crystal & symmetry & case & method & remark & result \\
\hline
TiMo2Ga2 & P4/mbm & (100) surface, 16.7 Å film & r2SCAN+SOC & doubtful: it includes the strain energy of another functional's geometry & surface formation energy 2.76 J/m^2 \\
TaPd2 & Immm & W substituting for Pd, 1 in 18 & OFR2 & - & average DOS within approximately ±0.4 eV of the Fermi level 0.666 states/eV per atom \\
PtZn$_7$ & No. 225 & Pd$_{\mathrm{Pt}}$ center, doped with 25% palladium & optB88-vdW & - & average DOS within approximately ±0.4 eV of the Fermi level 0.283 states/eV per atom \\
Fe$_6$GaSi & No. 123 & In$_{\mathrm{Ga}}$ center, 1/4 substitution & r²SCAN & doubtful: it includes the strain energy of another functional's geometry & substitutional energy 1.35 eV \\
RuCu5 & C2/m & (100) surface, 3.8 Å film & HSE & - & average DOS within approximately ±0.2 eV of the Fermi level 0.380 states/eV per atom \\
FeCo$_2$Ni & No. 99 & - & PET-OMat-S (machine-learned potential) & - & polycrystalline shear modulus in the Voigt-Reuss-Hill approximation 80.25 GPa; Hill-averaged Young's modulus 207.2 GPa; C11 315.2 GPa; C12 41.83 GPa; C13 130.7 GPa; C33 249.5 GPa \\
Cd2Hg3S3Se2 & Imm2 & (010) surface, 4.2 Å film & HSE & - & calculated band gap 2.17 eV \\
Ba$_2$IrO$_6$ & No. 225 & neutral Ba$_{\mathrm{i}}$ center, 72 atoms/cell & r²SCAN & - & average DOS within approximately ±0.4 eV of the Fermi level 0.647 states/eV per atom \\
MnCo2Al3 & P4/mmm & (110) surface, 6.0 Å film & GGA-PBEsol & - & average DOS within approximately ±0.2 eV of the Fermi level 0.791 states/eV per atom; spin polarisation near the Fermi level -19.87 %; maximum atom-resolved spin moment 2.960 Bohr magnetons \\
Ba4SbS2 & Cmcm & (110) surface, 8.9 Å film & GGA-PBEsol & - & average DOS within approximately ±0.2 eV of the Fermi level 0.747 states/eV per atom \\
In$_5$AsSb$_4$ & No. 12 & neutral V$_{\mathrm{Sb}}$ center (site 2 of 2), 30 atoms/cell & SOGGA & - & average DOS within approximately ±0.4 eV of the Fermi level 0.518 states/eV per atom \\
Sr$_2$ZnO$_3$ & No. 62 & S$_{\mathrm{O}}$ center (site 1 of 3), 1/24 substitution & GGA-PBEsol & - & substitutional energy 1.82 eV \\
2H-TaS$_2$ & - & Mg$_{\mathrm{Ta}}$ center, 1/8 substitution & r²SCAN & doubtful: the cells may differ in a second way, such as a distortion that only some of them made, so their differences needn't come from the stated change & average DOS within approximately ±0.4 eV of the Fermi level 0.504 states/eV per atom \\
(10$\bar{1}$0)-oriented Sr$_3$P$_2$ surface & No. 164 & 8.8 Å thick layer & HISS+SOC & - & calculated direct band gap 0.480 eV \\
(110)-oriented Mg$_3$Zn$_2$In surface & No. 123 & 9.2 Å thick layer & LDA (VWN) & doubtful: it includes the strain energy of another functional's geometry & surface formation energy 0.86 J/m^2 \\
TiNbCN & No. 187 & - & GGA-PBEsol & - & bulk modulus K 243 GPa \\